Computed values

| compound | theory | total net Bader charge summed over the adsorbate atoms [e] | work function shift on adsorption at 1 adsorbate per 1.35 nm² [eV] | maximum harmonic vibrational wavenumber of the adsorbate [1/cm] |
|---|---|---|---|---|
| CH3C(CH)CH2 adsorbed on Si-terminated Mo3Si(110) | rev-vdW-DF2 | -1.41 | -0.50 | 3027 |